DFT results

Crystal  Space group  Method  Effective density of states in the valence band at 300 K [per cm³]  Spacing between the uppermost valence band and the next one of like spin [eV]  Absolute VBM↑–VBM↓ separation [eV]
Li4O6OsSn  C2  r²SCAN  8e+20  0.00  0.45
ZnMn3O10  P1  r²SCAN+U+rVV10  1.5e+21  0.00  0.34
CoMgMn3O8  Cm  r²SCAN+U  7.9e+19  0.81  0.24
AgF6MgPd  C2/c  r²SCAN  7.5e+19  0.11  0.33